## (100) CGe₃Si₂ surface in I-4m2, 7.4 Å film, hydrogen-capped
DFT (PBEsol) results
VBM depth below vacuum: 4.0 eV

## (10-10) Br₃CsIn surface in R-3, 7.0 Å film
DFT (PBEsol) results
VBM depth below vacuum: 5.0 eV

## (10-11) ilmenite-type magnesium titanate surface, 4.2 Å film
DFT (r2SCAN) results
VBM depth below vacuum: 5.6 eV

## Zn₂SiO₄ (zinc silicate) in I-42m, (101) surface, 12.1 Å film
HSE12 results
VBM depth below vacuum: 8.6 eV